DFT results

Formula, Space group, System, Functional, Remark, Electron band mass [m_e], experiment
monoclinic Ga3SSeTe, Cm, "2D sheet, 2 layers", r2SCAN+D3(BJ), doubtful, 0.21, -
orthorhombic BSe (boron monoselenide), Fmm2, "2D sheet, 1 layer", HISS, doubtful, 0.42, -
monoclinic Cd2SnO4 (cadmium orthostannate), C2/m, -, HISS+SOC, -, 0.25, "Cd2SnO4 (phase not stated): electron mass = 0.11 m_e (film, 4.7e+19 carriers per cm³, degenerate n-type, varies with carrier density)"
InGeS3, C2/m, -, r2SCAN+D3(BJ), -, 0.31, -
In2S5Si2Te, -, 2D sheet, DFT (PBEsol), doubtful, 0.54, -
monoclinic Ga3In3STe5, Cm, "2D sheet, 1 layer", rVV10, -, 0.29, -
tetragonal In4N5Sc, I4/m, -, DFT (PBEsol), -, 0.13, -
monoclinic Ag3Ga2LaO6, C2/m, -, DFT (PBEsol), -, 0.40, -
tetragonal Al4InLiS4Se4, P-42m, -, DFT (PBEsol), -, 0.25, -
orthorhombic CuScSrTe3, Cmcm, -, WC, doubtful: the gap is so narrow that the bands may be inverted, 0.57, -
tetragonal BaCuPS4, I-4, -, r2SCAN+SOC, -, 1.65, -
orthorhombic Cu2S2SeSi, Imm2, -, r2SCAN meta-GGA, -, 0.33, -
orthorhombic GaMg2N4P, Pmn2_1, -, DFT-LDA, -, 0.33, -
monoclinic Al2S2Se, C2/m, -, r2SCAN+D3(BJ), -, 0.59, -
monoclinic Ca4O5Sr, C2/m, -, DFT (PBEsol), doubtful, 0.54, -
monoclinic Mg5Se6Sr, C2/m, -, HSE06 hybrid DFT, -, 0.37, -
monoclinic Al5AsP4, Cm, -, r2SCAN meta-GGA, doubtful, 0.32, -
tetragonal Br4ClCs2HfI, I4mm, -, HSE06 hybrid DFT, doubtful, 1.61, -
tetragonal Al2GeS, I-42d, -, DFT-LDA, -, 0.32, -
trigonal O8SiSrV2, P-3, -, DFT (PBEsol), doubtful, 3.43, -
tetragonal Ac2MgO4, I4/mmm, -, SOGGA, -, 0.48, -
Sc2S3, P-3m1, "sheet, 3 layers", rev-vdW-DF2, -, 0.80, -
monoclinic O4PtSn, C2/m, -, r2SCAN+rVV10, doubtful, 2.02, -
monoclinic Ba2Hf2O8Zr, C2/m, -, r2SCAN meta-GGA, -, 1.38, -